{"formula": "Cu2 Pd1 Pt1", "sg": "No. 65", "xc": "r²SCAN", "permittivity at 633 nm (ε1)": -11, "permittivity at 633 nm (ε2)": 16}
{"formula": "Ba1 Mg5", "sg": "No. 216", "xc": "r²SCAN", "permittivity at 633 nm (ε1)": -21, "permittivity at 633 nm (ε2)": 14}
{"formula": "Ag2 Bi1 Sc1", "sg": "No. 123", "xc": "r²SCAN", "permittivity at 633 nm (ε1)": -3.1, "permittivity at 633 nm (ε2)": 21}
{"formula": "Sc5InGe2", "sg": "I4/mcm", "xc": "r²SCAN", "permittivity at 633 nm (ε1)": -0.15, "permittivity at 633 nm (ε2)": 12}
{"formula": "Ca2ZnSn3", "sg": "P63/mmc", "xc": "r²SCAN", "permittivity at 633 nm (ε1)": 25, "permittivity at 633 nm (ε2)": 30}
{"formula": "Si1 Ta2 V3", "sg": "No. 166", "xc": "r²SCAN", "permittivity at 633 nm (ε1)": 6.1, "permittivity at 633 nm (ε2)": 28}
{"formula": "Mg2 Sb4 Sr3", "sg": "No. 12", "xc": "r2SCAN+rVV10", "permittivity at 633 nm (ε1)": 13, "permittivity at 633 nm (ε2)": 2.9}
{"formula": "Al3 Ga1 Rh2 Sc2", "sg": "No. 8", "xc": "r²SCAN", "permittivity at 633 nm (ε1)": -3.5, "permittivity at 633 nm (ε2)": 15}